{"compound": "HfZrO4", "space_group": "Pc", "system": "Co on Hf's site, net spin 3 μB at charge -2 and 2 μB at charge -3", "method": "HSE06", "remark": "the host also self-traps holes; such values missed their lab check", "emission width at 0 K (hole capture at charge -3) [eV]": 0.49}
{"compound": "β-Si3N4", "space_group": "P6_3/m, No. 176", "system": "rhodium in an interstitial position, net magnetization 1 μB (q = +2), 2 μB (q = +1)", "method": "DD-r2SCAN", "remark": "a lower electronic state was found; such values missed their lab check", "emission width at 0 K (electron capture at charge +2) [eV]": 0.63}
{"compound": "Si-I", "system": "rhenium at a substitutional site, net magnetization 2 μB (q = +1), 1 μB (q = 0)", "method": "HSE06", "remark": "such values missed their lab check", "emission width at 0 K (electron capture at charge +1) [eV]": 0.11}
{"compound": "baddeleyite-type HfO2", "system": "carbon in an interstitial position, net magnetization 0 μB (q = +2), 1 μB (q = +1)", "method": "HISS", "remark": "such values missed their lab check", "emission width at 0 K (electron capture at charge +2) [eV]": 0.55}
{"compound": "α-Al2O3", "space_group": "R-3c", "system": "P on O's site, net spin 0 μB at charge +5 and 1 μB at charge +4", "method": "HISS", "remark": "it has rearranged away from the named sites; an unsure charge correction; such values missed their lab check", "emission width at 0 K (electron capture at charge +5) [eV]": 0.72, "emission width at 0 K (hole capture at charge +4) [eV]": 0.77}
{"compound": "wurtzite GaN", "space_group": "P63mc", "system": "As on N's site, net spin 1 μB at charge +1 and 0 μB at charge 0", "method": "HSE06", "remark": "such values missed their lab check", "emission width at 0 K (electron capture at charge +1) [eV]": 0.39}
{"compound": "zinc blende SiGe", "system": "substitutional mercury on the silicon site, alloy with ordered site occupancy, spin-only moment 3 μ_B at charge state +1, 2 μ_B at charge state 0", "method": "HISS", "remark": "the spin is unsure; such values missed their lab check", "emission width at 0 K (electron capture at charge +1) [eV]": 0.11}
{"compound": "4H-SiC", "space_group": "P6_3mc, No. 186", "system": "substitutional osmium on the silicon site, cubic-like Si lattice site (k), N↑ − N↓ = 1 at charge +1 and 0 at charge 0 (moments in μB), local-minimum but not lowest-energy structure at charge 0", "method": "HISS", "remark": "such values missed their lab check", "emission width at 0 K (electron capture at charge +1) [eV]": 0.36, "emission width at 0 K (hole capture at charge 0) [eV]": 0.36}
{"compound": "baddeleyite (ZrO2)", "system": "substitutional tellurium on the oxygen site, O site type: 4 × Zr at mean 2.21 Å, spin polarization 1 μB at q = +3 and 0 μB at q = +2, metastable minimum used for q = +2", "method": "HSE06", "remark": "it has rearranged away from the named sites; one charge is never the lowest (negative U); the host also self-traps holes; such values missed their lab check", "emission width at 0 K (hole capture at charge +2) [eV]": 0.48}
{"compound": "α-quartz SiO2", "space_group": "P3_221, No. 154", "system": "substitutional osmium on the silicon site, total magnetic moment 2 μB for q = 0 and 3 μB for q = -1, metastable configuration at q = 0", "method": "HISS", "remark": "a lower electronic state was found; such values missed their lab check", "emission width at 0 K (electron capture at charge 0) [eV]": 0.65, "emission width at 0 K (hole capture at charge -1) [eV]": 0.65}
{"compound": "β-Ga2O3", "space_group": "C2/m", "system": "Li on Ga's site, on the Ga site with 4 O neighbours at a mean 1.84 Å, net spin 1 μB at charge -1 and 0 μB at charge -2, in a metastable form at charge -2", "method": "HSE06", "remark": "such values missed their lab check", "emission width at 0 K (electron capture at charge -1) [eV]": 0.60}